With r2SCANh, we obtain for double perovskite Sr2AlTaO6 (Fm-3m) a calculated largest spacing between adjacent energy levels near the Fermi level of 5.032 eV and a calculated ε(lowest unoccupied) − ε(highest occupied) of 5.032 eV. Calculations on vanadium-site nickel (Ni_V) in TiVCl6 (C2/m) (1 in 4) with HSE06 yield a calculated largest spacing between adjacent energy levels near the Fermi level of 1.384 eV, a calculated ε(lowest unoccupied) − ε(highest occupied) of 1.384 eV, a total spin magnetic moment of the cell of 1 Bohr magnetons and a highest spin magnetic moment among all atomic sites of 2.325 Bohr magnetons.